Computed values

Within PET-OMat-S+D3(BJ) (machine-learned potential), InGa3N4 [R3m] (under +1.5% shear between [0001] and [1-100]) is found to have an E(ε) − E(0) of 0.669 meV/atom and a shear stress of 1.139 GPa.
Within DD-r2SCANH, Cs2AlInC4O12 [P-1] (in the Cs2AlGaC4O12 lattice) is found to have a calculated direct band gap of 8.183 eV.
Within PBEsol, Cs2NaCrI6 [P-3m1] is found to have a mean atomic volume of 41.5 Å³ per atom.
Within PET-OMAD-S (machine-learned potential), lime (CaO) (+2.4% strain applied along the [110] axis) is found to have an E(ε) − E(0) of 4.346 meV/atom and a longitudinal stress in uniaxial tension (+) or compression (−) of 4.313 GPa.
Within r2SCAN, C18H10Cl2O2S2 [P-1] (remark: doubtful) is found to have an electron effective mass of 5.63 m0.
Zr3SSe5 [Cm] was studied in r2SCAN+rVV10, where its ΔHf equals -1.62 eV per atom.
W3Se4STe [Cm] (pressure: 1 GPa) was studied in r2SCAN+D3(BJ), where its a equals 13.14 Å, its b-axis length equals 3.309 Å, its length of lattice vector c equals 10.19 Å, its ρ equals 9.223 g cm⁻³, its average nearest-neighbor distance ⟨dNN⟩ equals 2.503 Å and its minimum first-shell coordination distance d_min of Te equals 2.708 Å.
Within vdW-DF3-opt2, Y2NiZnO6 [C2/m] is found to have a mean atomic volume of 10.8 Å³ per atom.